{"formula": "C4Ge2Si5Sn", "sg": "Pmm2", "case": "boron-for-carbon substitution (B_C) (site 1 of 4), substitution level 1/16", "xc": "MACE-MPA-0 (machine-learned potential)", "remark": "doubtful: it relaxed to a cell whose proportions differ from the given one's by over 8%", "substitution energy [eV]": 0.36}
{"formula": "BFeNi", "sg": "Pnma", "case": "oxygen-for-boron substitution (O_B), substitution level 1/8", "xc": "hybrid DFT (HSE06)", "substitution energy [eV]": 0.41}
{"formula": "CIn2La6O", "sg": "Fm-3m", "case": "silicon-for-carbon substitution (Si_C), substitution level 1/4", "xc": "r²SCAN+SOC", "remark": "doubtful", "substitution energy [eV]": 1.28}
{"formula": "As2Ca", "sg": "Pnma", "case": "tellurium-for-arsenic substitution (Te_As) (7-fold site), substitution level 1/16", "xc": "r²SCAN-L", "remark": "doubtful: it includes the strain energy of another functional's geometry", "substitution energy [eV]": 0.49}
{"formula": "Zr2AgIn", "sg": "P4/mmm", "case": "Cd substituting for Ag, 1 in 8", "xc": "PET-OMAD-S (machine-learned potential)", "substitution energy [eV]": -0.16}
{"formula": "F6InKRb2", "sg": "I4/m", "case": "silicon-for-indium substitution (Si_In), substitution level 1/4", "xc": "DFT-PBEsol", "substitution energy [eV]": -1.24}
{"formula": "NpSi2", "sg": "C2/c", "case": "calcium-for-neptunium substitution (Ca_Np), substitution level 1/8", "xc": "DFT-PBEsol", "substitution energy [eV]": -0.23}
{"formula": "I2Zr", "case": "sulfur-for-iodine substitution (S_I) (site 1 of 2) in a sheet, substitution level 1/24", "xc": "r²SCAN+D3(BJ)-ATM", "substitution energy [eV]": -0.81}